Task: estimate the SevenNet-0 (machine-learned potential) result for tetragonal Mn2Fe3Pd3Ni2 (P4mm) (remark: not the ground state; doubtful: it relaxed to a cell whose proportions differ from the given one's by over 8%).
Answer: formation energy 0.0 eV per atom

Task: estimate the SevenNet-l3i5 (machine-learned potential) result for Cd2GeAs4 (Pnma).
Answer: formation energy -0.1 eV per atom

Task: estimate the LDA result for monoclinic CaZrP2O8 (C2/m) (remark: doubtful: it includes the strain energy of another functional's geometry).
Answer: formation energy -3.1 eV per atom

Task: estimate the AM05+SOC result for cubic La4PoTe3 (Pm-3m) (remark: doubtful: it includes the strain energy of another functional's geometry).
Answer: formation energy -1.4 eV per atom

Q: What does GGA-PBEsol give for cubic BaPd3O4 (Pm-3n)?
A: The formation energy is -1.1 eV per atom.

Task: estimate the PET-OMat-S (machine-learned potential) result for orthorhombic Ta2VNi6Zn3 (Cmmm).
Answer: formation energy -0.2 eV per atom

Q: What does r²SCAN give for rhombohedral NbCo3 (R-3m)?
A: The formation energy is 0.0 eV per atom.
Experiment gives NbCo3 (phase not stated) a formation enthalpy of -14.1 kcal/mol (298 K).

Task: estimate the HSE result for trigonal WHfTiS6 (P312) (remark: doubtful: it includes the strain energy of another functional's geometry).
Answer: formation energy -1.0 eV per atom